DFT results

Calculations on monoclinic AgAu<sub>3</sub>Sb [C2/c, no. 15] with DFT (PBEsol) yield an incompressibility of 129 GPa.

Calculations on tetragonal Mn<sub>2</sub>CoPt [P4/mmm, no. 123] with DFT-LDA yield a density of electronic states g(E) within roughly 0.2 eV on either side of the Fermi level of 0.667 states/eV per atom, a spin polarization ratio near the Fermi energy of 54.34 % and a highest spin moment of any atom of 3.140 Bohr magnetons.

Calculations on rhombohedral Ta<sub>4</sub>C<sub>3</sub>P [R-3m, no. 166] with PET-MAD-S 1.6 (machine-learned potential) yield a V/N of 12.3 Å3/atom.

Calculations on orthorhombic In<sub>6</sub>N<sub>3</sub>P<sub>2</sub>As [Pmm2, no. 25] with DFT (PBEsol) yield a R(589 nm) of 43.40 %, a RI at 589 nm of 4.010, an extinction coefficient at 589 nm of 1.799, a RI at 193 nm of 1.268 and an extinction coefficient at 193 nm of 1.992.

Calculations on rhombohedral BiSbSe<sub>2</sub>Te [R-3m, no. 166] with r2SCAN+rVV10 (remark: doubtful: it includes the strain energy of another functional's geometry) yield a ΔH<sub>f</sub> of -0.26 eV per atom.

Calculations on hexagonal LaIn<sub>2</sub> [P6/mmm, no. 191] with SCAN+rVV10 yield a V/N of 27.8 Å3/atom.

With DFT-LDA, we obtain for cubic Cs<sub>2</sub>LiInCl<sub>6</sub> [Fm-3m, no. 225] (remark: doubtful: it includes the strain energy of another functional's geometry) a ΔH<sub>f</sub> of -1.87 eV per atom.

With DFT (PBEsol), we obtain for monoclinic La<sub>2</sub>Co<sub>2</sub>SiGeP<sub>2</sub> [P2<sub>1</sub>/m, no. 11] (nonmagnetic calculation) a calculated bandgap of 0.00 eV.

With DFT (PBEsol), we obtain for rhombohedral Cs<sub>3</sub>Rb<sub>2</sub>AuSbAs [R3m, no. 160] an average electron effective mass of 0.20 m₀.

With vdW-DF3-opt2, we obtain for trigonal antimony selenobromide (SbSeBr) [P3m1, no. 156] a ΔH<sub>f</sub> of -0.55 eV per atom.

Calculations on CuAlS2 [Pmn21] with DFT (PBEsol) yield a photon energy at which the absorption coefficient reaches 10 μm⁻¹ of 2.374 eV, a R(589 nm) of 27.61 %, a RI at 589 nm of 3.177 and an extinction coefficient at 589 nm of 0.329. In experiments on CuAlS2 (chalcopyrite, I-42d), the refractive index is 2.4.

With r2SCAN+D3(BJ), we obtain for monoclinic Sc<sub>2</sub>In<sub>4</sub>Te<sub>3</sub>S<sub>5</sub> [Pm, no. 6] an a-axis length of 6.944 angstrom, a lattice parameter b of 4.025 angstrom, a length of lattice vector c of 14.28 angstrom, a volumetric mass density of 4.685 g/cm3, a ⟨d<sub>NN</sub>⟩ of 2.571 angstrom and a β angle of the conventional unit cell of 104.0 °.

Calculations on monoclinic cobalt metaborate (CoB<sub>2</sub>O<sub>4</sub>) [C2/c, no. 15] (spin spiral with a rotation angle of 90°) with DFT-LDA yield a magnetization M of 0.00 μB per atom.

With PET-OMAD-S (machine-learned potential), we obtain for ZrScZn4 [P63mc] (on the lattice of ScAgZn4) an incompressibility of 113 GPa.

Calculations on RbLaSe2 [R-3m] with WC yield a calculated bandgap of 2.21 eV.

With r2SCAN+D3(BJ), we obtain for triclinic SnAu<sub>2</sub>Br<sub>8</sub> [P-1, no. 2] a volumetric mass density of 5.815 g/cm3, a ⟨d<sub>NN</sub>⟩ of 2.500 angstrom, an a-axis length of 5.808 angstrom, a lattice parameter b of 7.794 angstrom, a length of lattice vector c of 8.028 angstrom and an average distance from the Br site to the atoms in its nearest-neighbour shell of 2.588 angstrom.